First-principles data

Pb substituting for Mo in MoNi5 [F-43m] (1 in 4) was studied in HSE06, where its substitution energy equals 0.30 eV.
Within optB88-vdW, an antimony atom occupying a tellurium lattice site in orthorhombic WMo3Se6Te2 [Pmm2, orthorhombic] (1/4 substitution) (remark: doubtful: it includes the strain energy of another functional's geometry) is found to have a substitution energy of 1.22 eV.
Within PBEsol, Sb substituting for Mo in Mo3S4 [R-3] (1 in 12) is found to have a substitution energy of 3.66 eV.
An antimony atom occupying a mercury lattice site (site 2 of 3) in monoclinic Hg3Zn3SeTe5 [Pm, monoclinic] (1/6 substitution) was studied in PBEsol (remark: doubtful), where its substitution energy equals 1.69 eV.
Within GAM, Mo substituting for Ti (6-fold site) in Ti3Fe4P4 [Immm] (1 in 9) (remark: doubtful: it includes the strain energy of another functional's geometry) is found to have a substitution energy of 0.82 eV.
Hf substituting for La in LaCuO3 [Ama2] (1 in 6) was studied in PBEsol (remark: doubtful), where its substitution energy equals -0.54 eV.
A molybdenum atom occupying a zirconium lattice site in tetragonal ZrNbRu2 [P4/mmm, tetragonal] (1/8 substitution) was studied in PET-OMat-S (machine-learned potential), where its substitution energy equals 1.43 eV.
Within PBEsol, an arsenic atom occupying a germanium lattice site in orthorhombic Hf3Ru4Ge [Pmmm, orthorhombic] (1/4 substitution) is found to have a substitution energy of 0.69 eV.
Br substituting for Se (next to 1 Ag and 3 Pt) in Pt2AgSe4 [P2/m] (1 in 16) was studied in HSE06 (remark: doubtful: it includes the strain energy of another functional's geometry), where its substitution energy equals 1.09 eV.
A cobalt atom occupying a zinc lattice site (site 1 of 2) in α-Zn3V2O8 (1/6 substitution) was studied in PBEsol, where its substitution energy equals 1.68 eV.
A gold atom occupying a scandium lattice site (site 1 of 2) in orthorhombic Sc2S3 [Fddd, orthorhombic] (1/16 substitution) was studied in PBEsol, where its substitution energy equals 6.09 eV.
An arsenic atom occupying a nickel lattice site in ilmenite NiTiO3 [R-3, rhombohedral] (1/8 substitution) was studied in r²SCAN (remark: not the ground state), where its substitution energy equals 2.72 eV.
Within PBEsol, Zn substituting for Cu in Ti2CoCu [Fm-3m] (1 in 8) is found to have a substitution energy of -0.05 eV.
Within WC, a tantalum atom occupying a bismuth lattice site in trirutile-type MgBi2O6 (1/8 substitution) (remark: doubtful: it includes the strain energy of another functional's geometry) is found to have a substitution energy of -7.01 eV.
Within PBEsol, an aluminum atom occupying an iron lattice site (next to 8 Co and 6 Fe) in trigonal Fe6Co5Pt [P-3m1, trigonal] (1/18 substitution) is found to have a substitution energy of -1.16 eV.
Within PBEsol, a chlorine atom occupying a tellurium lattice site (site 2 of 2) in rhombohedral RhPd3Te6 [R3, rhombohedral] (1/18 substitution) is found to have a substitution energy of -0.16 eV.
Within MACE-MPA-0 (machine-learned potential), a niobium atom occupying a silicon lattice site in wurtzite-stannite Cu2HgSiS4 (1/4 substitution) is found to have a substitution energy of -0.37 eV.
Within PBEsol, a tin atom occupying a bismuth lattice site in orthorhombic Cu3BiS4 [Pmn21, orthorhombic] (1/4 substitution) is found to have a substitution energy of -0.94 eV.
Within HSE06, an aluminum atom occupying an indium lattice site in tetragonal BaCu2InS4 [I-42m, tetragonal] (1/4 substitution) is found to have a substitution energy of -1.42 eV.
Within LDA, an antimony atom occupying a germanium lattice site in cubic Cr3Ge [Pm-3n, cubic] (1/8 substitution) is found to have a substitution energy of 1.57 eV.
Within HSE06, Ag substituting for Pb in PbHgSSe [P3m1] (1 in 9) is found to have a substitution energy of 1.68 eV.
A sulfur atom occupying a phosphorus lattice site (6-fold site) in orthorhombic CsRbAuP [Amm2, orthorhombic] (1/8 substitution) was studied in PET-OMat-S+D3(BJ) (machine-learned potential), where its substitution energy equals -0.87 eV.
Within vdW-DF3-opt1, a lead atom occupying an indium lattice site (site 2 of 3) in monoclinic In3GaAl2As6 [Cm, monoclinic] (1/9 substitution) (remark: doubtful: it includes the strain energy of another functional's geometry) is found to have a substitution energy of 1.30 eV.
A selenium atom occupying a chlorine lattice site (6-fold site) in tetragonal CsLiCl2 [P4/nmm, tetragonal] (1/16 substitution) was studied in PBEsol+D3(BJ) (remark: doubtful: it includes the strain energy of another functional's geometry), where its substitution energy equals 3.81 eV.
A cadmium atom occupying a palladium lattice site in monoclinic Pd4Ag3Cu [C2/m, monoclinic] (1/16 substitution) was studied in HSE06 (remark: doubtful: it includes the strain energy of another functional's geometry), where its substitution energy equals -0.80 eV.
Within PET-OMat-S (machine-learned potential), an antimony atom occupying a titanium lattice site in rock salt TiN (1/27 substitution) is found to have a substitution energy of 7.75 eV.
Within PBEsol, Fe substituting for Pt in Ir3Pt [P4/mmm] (1 in 8) is found to have a substitution energy of -0.39 eV.
A niobium atom occupying a tantalum lattice site in orthorhombic TaWSi [Pnma, orthorhombic] (1/8 substitution) was studied in LDA (remark: doubtful: it includes the strain energy of another functional's geometry), where its substitution energy equals -0.14 eV.
A thallium atom occupying an aluminum lattice site in monoclinic Sr3Al2Ge4 [C2/m, monoclinic] (1/6 substitution) was studied in PBEsol, where its substitution energy equals 0.85 eV.
A gold atom occupying a copper lattice site (site 1 of 2) in monoclinic PdNi4Cu3 [P2/c, monoclinic] (1/12 substitution) was studied in r2SCAN+rVV10 (remark: doubtful: it includes the strain energy of another functional's geometry), where its substitution energy equals 0.25 eV.
Within PET-OMat-S (machine-learned potential), Pt substituting for Ni in Ni2AgSn4 [R-3m] (1 in 8) is found to have a substitution energy of -0.67 eV.
A zinc atom occupying a lithium lattice site (site 1 of 2) in rhombohedral NaLi2InF6 [R3, rhombohedral] (1/8 substitution) was studied in PET-OMat-S (machine-learned potential), where its substitution energy equals 3.02 eV.